We ran r2SCAN+rVV10 on the etch step *Al + *OH + HCl(g) → *Al-Cl + H2O(g) (HCl turning OH into H2O) on AlN(0001), with OH on three in four of the top Al atoms and H2O on the rest (1.00 nm² cell) (remark: other bonds change too; the polar slab has an unscreened field; the surface is metastable, as it has a lower form) and found that its change in the cell's outward dipole (after the step, with any gaseous product gone, from the surface before the step) is -0.09 e Å. When the etch step (*Si)SiH3 → *SiH + SiH2(g) (SiH2 leaving; once the site has reacted with 2 H2) on (110) surface of silicon with every outermost atom terminated by a single hydrogen atom (simulation box with 1.25 nm² in-plane area) is calculated with r2SCAN+rVV10 (remark: may include the relief of strain in an etched pit), the change in the cell's outward dipole (after the step, with any gaseous product gone, from the surface before the step) is 0.00 e Å.